Calculated properties

crystal, space group, system, method, result
Ca2Au6Sb (calcium gold antimonide), "P-3m1, no. 164", "(10-10) face, 22.0 Å thick film", PBEsol, density of states within about 0.2 eV of the Fermi level 0.331 states/eV per atom
Nb-Pt compound Nb4Pt, "C2/m, no. 12", "(110) face, 13.0 Å thick film", PBEsol, density of states within about 0.2 eV of the Fermi level 0.960 states/eV per atom
Ti-Ga compound Ti3Ga, "Pmmn, no. 59", "(100) face, 9.2 Å thick film", PBEsol, density of states within about 0.2 eV of the Fermi level 1.235 states/eV per atom
V-Mo compound VMo8, "I4/mmm, no. 139", "(110) face, 13.2 Å thick film", AM05, density of states within about 0.2 eV of the Fermi level 0.728 states/eV per atom
MnP-type platinum monogermanide, -, "(110) face, 4.7 Å thick film", HSE06, density of states within about 0.2 eV of the Fermi level 0.297 states/eV per atom
Sc-Fe-Co compound Sc2FeCo3, -, "(10-10) slab, ≈8-Å-thick layer with the outermost Sc substituted by Nb, indices in the ordered crystal's lattice basis", PBEsol, density of states within about 0.2 eV of the Fermi level 1.513 states/eV per atom; spin polarisation near the Fermi level -23.76 %; largest spin moment on one atom 1.611 μB
Ba-Cu-Al compound BaCu2Al, "R-3m, no. 166", -, r2SCAN+SOC, density of states within about 0.2 eV of the Fermi level 0.479 states/eV per atom; mean Fermi velocity 6.055 10⁵ m/s
Nb-Pt compound NbPt2, "I4/mmm, no. 139", "(110) face, 4.8 Å thick film", HSE06, density of states within about 0.2 eV of the Fermi level 0.541 states/eV per atom